a relaxation time of 10 fs in r2SCAN with spin-orbit coupling run on K2RhInH6 (Fm-3m), temperature: 300, doping: 20 finished: peak power factor with electrons at 300 K for 10 fs = 70.7 μW/(cm K²), peak power factor with holes at 300 K for 10 fs = 7.1 μW/(cm K²)
a relaxation time of 10 fs in r2SCAN with spin-orbit coupling run on ZnAuPS₄ (I-4, No. 82), temperature: 300, doping: 19 finished: peak power factor with electrons at 300 K for 10 fs = 2.2 μW/(cm K²), peak power factor with holes at 300 K for 10 fs = 17.6 μW/(cm K²)
a relaxation time of 10 fs in r2SCAN with spin-orbit coupling run on CuGeSiP3 (Cc), temperature: 300, doping: 20 finished: peak power factor with electrons at 300 K for 10 fs = 9.4 μW/(cm K²), peak power factor with holes at 300 K for 10 fs = 13.4 μW/(cm K²)
a relaxation time of 10 fs in r2SCAN with spin-orbit coupling run on Hg₃Te₂S (Imm2, No. 44), temperature: 300, doping: 20 finished: peak power factor with electrons at 300 K for 10 fs = 1.7 μW/(cm K²), peak power factor with holes at 300 K for 10 fs = 4.7 μW/(cm K²)
a relaxation time of 10 fs in LDA with spin-orbit coupling run on Sb₄Te₂Se (R-3m, No. 166), temperature: 300, doping: 20 finished: peak power factor with electrons at 300 K for 10 fs = 27.1 μW/(cm K²)
a relaxation time of 10 fs in r2SCAN run on ZnGaBS₄ (I-4, No. 82), temperature: 300, doping: 19 finished: peak power factor with electrons at 300 K for 10 fs = 3.1 μW/(cm K²), peak power factor with holes at 300 K for 10 fs = 25.1 μW/(cm K²)
a relaxation time of 10 fs in r2SCAN run on platinum diiodide (P2₁/c, No. 14), temperature: 300, doping: 18 finished: peak power factor with electrons at 300 K for 10 fs = 7.2 μW/(cm K²), peak power factor with holes at 300 K for 10 fs = 12.1 μW/(cm K²)
a relaxation time of 10 fs in r2SCAN with spin-orbit coupling run on hafnium oxysulfide (R-3m, No. 166), temperature: 300, doping: 20 finished: peak power factor with electrons at 300 K for 10 fs = 17.6 μW/(cm K²), peak power factor with holes at 300 K for 10 fs = 12.0 μW/(cm K²)
a relaxation time of 10 fs in r2SCAN run on KNa2Cu3Sb2 (R-3m), temperature: 300, doping: 20 finished: peak power factor with electrons at 300 K for 10 fs = 16.1 μW/(cm K²), peak power factor with holes at 300 K for 10 fs = 6.5 μW/(cm K²)